Computed values

## LaTlS$_{2}$ [R3m]
r²SCAN+rVV10 results
remark: doubtful: it includes the strain energy of another functional's geometry
enthalpy of formation: -1.76 eV per atom

## MgZn2WAs4 [I-42m]
r2SCAN results
calculated density: 5.574 g cm⁻³
mean nearest-neighbour (NN) spacing: 2.439 angstrom
lattice constant a: 5.830 angstrom
cell length c: 11.19 angstrom
avg. NN distance at the As site (4 neighbors): 2.495 angstrom

## MgTiAuPd [F$\bar{4}$3m]
rVV10 results
volume: 17.0 Å³ per atom

## BaCaZn$_{2}$Al$_{2}$ [P$\bar{3}$m1]
r2SCAN results
remark: without LO-TO splitting
ω$_{max}$(Γ): 272 cm-1

## HgSe [Pnma], ε$_{biax}$ = -2.25% in the (100) plane, all other strains zero
r²SCANh results
calculated energy gap: 0.85 eV
lab value: unstrained HgSe (F-43m): band gap = 0.0 eV (zero-gap material)

## D019 YMg$_{3}$
mBEEF results
enthalpy of formation: -0.09 eV per atom

## Rb$_{2}$KTcO$_{4}$ [I$\bar{4}$], at 7.5 GPa
optB88-vdW results
calculated lowest direct band-gap energy E$_{dir}$: 1.293 eV

## Tl$_{3}$PS$_{3}$ [R3m]
GLLB-SC results
hole eff. mass (directional harmonic avg.): 0.768 m_e

## SrPb2O2Cl2 [C2/m]
rVV10 results
CBM effective mass: 0.56 m_e

## Be$_{3}$Hg$_{5}$S$_{6}$Se$_{2}$ [P3m1]
PBEsol results
remark: without LO-TO splitting
ω$_{max}$(Γ): 623 cm-1

## open-framework Si (Si24) [Cmcm], uniaxial strain ∥ [010]: +1.6%
PBEsol results
lowest Γ-point phonon frequency excluding acoustic modes (imaginary reported as negative): 55.60 cm-1

## Pb$_{2}$CdI$_{6}$ [P$\bar{3}$1m]
r²SCAN+D3(BJ) results
remark: without LO-TO splitting
ω$_{max}$(Γ): 120 cm-1

## NaAg2BiBr3Cl3 [P1]
r2SCAN results
calculated density: 4.667 g cm⁻³
mean nearest-neighbour (NN) spacing: 2.717 angstrom
lattice constant a: 7.005 angstrom
cell length b: 7.182 angstrom
cell length c: 7.568 angstrom
mean interatomic distance between bromine and its 4 nearest neighbouring atoms: 2.902 angstrom

## Fe$_{5}$W$_{3}$ [R32]
PBEsol results
average DOS within approximately ±0.2 eV of the Fermi level: 1.116 states/eV per atom
spin polarization near the Fermi level: -15.51 %
arithmetic mean of the Voigt and Reuss shear moduli: 111.7 GPa
Young's modulus (Voigt–Reuss–Hill average): 290.4 GPa
elastic stiffness c11: 383.6 GPa
elastic stiffness c12: 153.5 GPa

## SrLuCuSe$_{3}$ [Cmcm]
HSE06 results
enthalpy of formation: -1.74 eV per atom

## Li6SbAs [P4/nmm], 2 + 2 superlattice
PBEsol results
remark: doubtful
static dielectric constant ε$_{0}$: 21.5